Computed values

Co at the Σ19 (331) symmetric tilt grain boundary about [11̄0] in fcc Cu, dopant on Cu site, 3.59 dopant atoms/nm² | r²SCAN + Landauer transport (remark: this method missed its lab check on pure metals' clean boundaries; the solute hardly binds there; the solute's site lies off the boundary plane; what a magnetic solute adds depends strongly on the functional; may not be converged) | specific resistance of one spin channel alone (spin up) 0.514 fΩ m² | specific resistance of one spin channel alone (spin down) 0.976 fΩ m²